optB86b-vdW run on B2H6 (C2/m) finished: density = 0.63 g/cm³, energy above competing phases = 11 meV/atom [measured: B2H6 (phase not stated): density 0.577 g/cm³ (90 K, solid diborane)]
r2SCAN run on tetragonal VAg2KS4 (I-42m) finished: density = 3.84 g/cm³, energy above competing phases = 17 meV/atom, cohesive energy = 3.67 eV/atom